formula  system  method  remark  log10 of the Ru(0001)/Si3N4 uptake rate ratio at 350 °C
bare Ru(0001) versus amorphous Si3N4 with 4.3 NH2 and 4.3 NH per nm²  initial uptake of tricarbonyl(2,3-dimethylbutadiene)ruthenium after the inhibitor acetic acid (100 Pa; a layer with a one-molecule gap in each cell wherever it stays), P_prec = 10 Pa  transition-state theory on r²SCAN+rVV10 (no better than guessing on published processes)  this method missed its lab check on sticking probabilities; first steps on ideal surfaces, not a film's selectivity; one patch of a glass that a learned potential made; the slab has a lower form; this approach missed its lab check on selectivity; uptake on Ru(0001) is rough; uptake on Si3N4 is rough  -4.8